Simulation summary

* Co5ZnGa4 (No. 123): DFT-r2SCAN net magnetization 0.0 Bohr magnetons per atom
* double perovskite Ba2CdTeO6: DFT-r2SCAN volumetric mass density 6.91 g/cc, signed distance to the hull of all other phases (positive above) -67 meV/atom, atomisation energy per atom 4.62 eV/atom
* pyrochlore Tl2Ru2O7: DFT-PBEsol (remark: the magnetic order is undecided) net magnetization 0.0 Bohr magnetons per atom
* Mg11Mo12O48 (C2/m): r2SCAN+U V/N 13 A^3/atom
* LiBa3Cu2Se3F3 (No. 59), (100) facet: DFT-r2SCAN specific surface energy 0.6 J m-2
* Ti4ReN5 (I4/m): DFT-r2SCAN (remark: the magnetic order is undecided) maximum on-site magnetic moment 0.10 μ_B, magnetic polarization J 0.02 T, magnitude of the spin polarisation P at the Fermi energy 10 %, E(lowest non-FM order) − E(FM) 0.0 meV per magnetic atom
* InClF2 (No. 2), (100) facet: r2SCAN+rVV10 semilocal ionisation potential IP = E_vac − E_V 8.75 eV, electron affinity χ from a semilocal functional 4.64 eV
* LiPd2ScTe2 (No. 166): r2SCAN+rVV10 volumetric mass density 6.88 g/cc, atomisation energy per atom 4.21 eV/atom
* Sr2LaCuNi2Mo2O12 (No. 4), (001) facet: the study of adsorption in HSE06+D4 (starting from r2SCAN's structures) CO adsorption energy (HSE06+D4) -1.08 eV, H2O adsorption energy (HSE06+D4) -1.16 eV, E_ads(CO) − E_ads(H2O) (HSE06+D4) 0.08 eV
* InGaN2 (P3m1): DFT-r2SCAN net magnetization 0.0 Bohr magnetons per atom
* Fe7Ni16B6 (No. 216), (111) facet: DFT-r2SCAN r²SCAN adsorption energy E_ads of molecularly adsorbed H2O -0.75 eV
* VF2 (No. 62): DFT-r2SCAN weighted surface energy γ̄ (Wulff shape) 0.73 J m-2, Wulff area fraction of the main facet family 41 %, flatness of the equilibrium crystal habit 1.37, elongation of the equilibrium crystal habit 1.2, equilibrium morphology sphericity 0.90, E_form (5 nm NP) -2.911 eV/atom
* NaHf2NS2 (No. 164): r2SCAN with spin-orbit coupling E_g (r2SCAN+SOC) 0.00 eV
* Ir3OsSb3Te2S3 (No. 146): r2SCAN+rVV10 net magnetization 0.0 Bohr magnetons per atom
* rocksalt CrN, (311) facet: r2SCAN+rVV10 specific surface energy 3.1 J m-2
* Cd2Al6Te11 (No. 4): r2SCAN+rVV10 net magnetization 0.0 Bohr magnetons per atom
* MoPo2O7 (No. 31): r2SCAN+rVV10 volumetric mass density 6.67 g/cc, signed distance to the hull of all other phases (positive above) 30 meV/atom, atomisation energy per atom 4.59 eV/atom
* RbW2O6 (Pmma): DFT-r2SCAN shear modulus μ 70 GPa, Young's modulus of elasticity 182 GPa
* Sr3GeN3 (No. 148): DFT-HSE06 calculated smallest direct gap 1.17 eV, calculated fundamental gap including spin–orbit effects 0.79 eV
* Ba13B66 (No. 38): r2SCAN+rVV10 net magnetization 0.0 Bohr magnetons per atom
* Si3C3H4 (No. 20), neutral Si-site vacancy: DFT-r2SCAN net magnetic moment of the vacancy supercell relative to the pristine supercell 0.00 μ_B
* Ga2OSe2 (No. 166): rev-vdW-DF2 net magnetization 0.0 Bohr magnetons per atom
* Mo3Te4 (No. 148), (10-11) facet: RPBE RPBE-calculated hydrogen adsorption energy ΔE_H* 0.23 eV
* V2Mn3As3 (P63/mcm): r2SCAN+rVV10 formation enthalpy -0.4 eV/atom